* monoclinic Te$_{2}$S (space group #5), interstitial H atom: r²SCAN+rVV10, against HSE06's band edges donor ionization energy 0.27 eV, acceptor level position above E$_{v}$ 0.94 eV, deepest defect level measured from the nearest band edge 0.27 eV, formation energy of H_i⁺ at the VBM 0.65 eV
* tetragonal Pd$_{2}$Zr$_{2}$Hf (space group #129): PBEsol mass density 10.18 g cm⁻³, formation energy with respect to competing phases 20 meV per atom, electronic density of states at the Fermi level N(E$_{F}$) 0.65 per eV per atom
* orthorhombic KGe$_{3}$P$_{3}$ (space group #62): r²SCAN+rVV10 weighted surface energy of the Wulff shape 0.59 J m-2, relative area of the most exposed facet family in the Wulff construction 33 %, flatness of the equilibrium crystal habit 1.78, Wulff shape elongation 1, ECS sphericity 0.87, E$_{form}$ (5 nm NP) -0.134 eV per atom
* Ac2ZnO4 (space group P42/ncm): HSE06 calculated band gap 2.8 eV